Calculated properties

Q: What does DFT-r2SCAN give for LiAm2O3 (space group Immm)?
A: The unscreened plasma frequency is 1.23 eV, the rms band velocity at the Fermi level is 1.08 ×10⁵ m/s, the bulk resistivity × electron mean free path is 39.1 ×10⁻¹⁶ Ω m², the min. plasma freq. is 0.79 eV, the highest plasma frequency ωp in any direction is 1.53 eV and the figure of merit ρλ along the optimal transport axis is 27.5 ×10⁻¹⁶ Ω m².

Task: estimate the r²SCAN+rVV10 result for K4U3S10 (space group #107).
Answer: unscreened plasma frequency 0.36 eV, rms band velocity at the Fermi level 0.64 ×10⁵ m/s, bulk resistivity × electron mean free path 413 ×10⁻¹⁶ Ω m², min. plasma freq. 0.00 eV, highest plasma frequency ωp in any direction 0.45 eV and figure of merit ρλ along the optimal transport axis 275 ×10⁻¹⁶ Ω m²

Task: estimate the DFT-r2SCAN result for VCr2Pt9 (space group #123).
Answer: unscreened plasma frequency 4.41 eV, rms band velocity at the Fermi level 3.05 ×10⁵ m/s, bulk resistivity × electron mean free path 8.85 ×10⁻¹⁶ Ω m², min. plasma freq. 4.05 eV, highest plasma frequency ωp in any direction 4.59 eV and figure of merit ρλ along the optimal transport axis 8.20 ×10⁻¹⁶ Ω m²

Task: estimate the DFT-r2SCAN result for Mg4Ga15Al (space group #123).
Answer: unscreened plasma frequency 8.74 eV, rms band velocity at the Fermi level 12.4 ×10⁵ m/s, bulk resistivity × electron mean free path 8.42 ×10⁻¹⁶ Ω m², min. plasma freq. 8.08 eV, highest plasma frequency ωp in any direction 9.05 eV and figure of merit ρλ along the optimal transport axis 7.79 ×10⁻¹⁶ Ω m²